rev-vdW-DF2 run on elementary step *N2H4 → 2 *NH2 on Ru(0001) in the presence of 5.9 preadsorbed C2H5 species per nm², in-plane cell area 1.02 nm² finished: N···N distance in the TS, breaking bond = 1.84 Å, magnitude of the TS imaginary frequency with the slab atoms held fixed = 426 cm⁻¹, q_ads(TS), net Bader charge = -0.10 e, ZPVE correction to the forward barrier height = -0.11 eV